r²SCAN predicts that a Hf-for-W substitution in O₃W (P-42₁m) (substitution level 1/8) has a lattice parameter a of 7.664 Å, a lattice parameter c of 3.905 Å, a ⟨d_NN⟩ (dopant site, 6-fold coordination) of 2.035 Å and a volume change per atom of 2.274 %.

r²SCAN predicts that AgAu₅Zn₄ (P4/mmm) has a lattice parameter a of 3.068 Å, a lattice parameter c of 16.97 Å, a ρ_calc of 14.07 g/cm3, an average distance from each atom to its closest neighbor of 2.730 Å and a minimum nearest-neighbour distance of 2.690 Å.

r²SCAN gives a Be-for-Cu substitution in beta-CCuNS (P6₃mc) (substitution level 1/8) a lattice parameter a of 3.731 Å, a lattice parameter c of 10.88 Å, a d_avg (doped site to nearest atom) of 1.571 Å and a volume change per atom of -3.277 %.

PBEsol gives Al₃Ga₈ (C2/m) a lattice parameter a of 8.902 Å, a length of lattice vector b of 3.999 Å and a lattice parameter c of 11.06 Å.

r²SCAN predicts that Mo₂N₃Ti₂ (I4/mmm) has a lattice parameter a of 4.230 Å, a lattice parameter c of 8.358 Å, a ρ_calc of 7.321 g/cm3, an average distance from each atom to its closest neighbor of 2.091 Å and a minimum nearest-neighbour distance of 2.089 Å.

r²SCAN gives an Au-for-Mg substitution (13-fold site) in AgMg₆Rh (C2/m) (substitution level 1/24) a lattice parameter a of 6.450 Å, a length of lattice vector b of 6.445 Å, a lattice parameter c of 7.978 Å, a ⟨d_NN⟩ (dopant site, 13-fold coordination) of 3.022 Å and a volume change per atom of -1.181 %.

r²SCAN gives Ag₁₅In₄Sb (P4/mmm) a lattice parameter a of 4.191 Å and a lattice parameter c of 21.12 Å.

PBEsol gives CsF₄H₄MnO₂ (C2/c) a lattice parameter a of 11.89 Å, a length of lattice vector b of 6.552 Å and a lattice parameter c of 9.273 Å.